Formula & Space group & Case & Theory & Result \\
\hline
AgHf2N3 & P-3m1 & on the lattice of NaHf2N3 & DFT-PBEsol & hole mass (harmonic mean over directions) 0.936 m_e; elastic constant C11 384.8 GPa; elastic constant C12 152.2 GPa; elastic constant C13 98.11 GPa; elastic constant C33 210.5 GPa \\
TaNi3Ge2 & P63/mmc & - & PET-OMat-S (machine-learned potential) & lowest optical phonon at the zone centre (negative if imaginary) 45.07 cm⁻¹ \\
CH3N3O2Se & P-1 & - & GAM & theoretical band gap 3.50 eV \\
Mg3CdHf4Pd6 & Pm & - & PET-OMat-S (machine-learned potential) & lowest optical phonon at the zone centre (negative if imaginary) 56.96 cm⁻¹ \\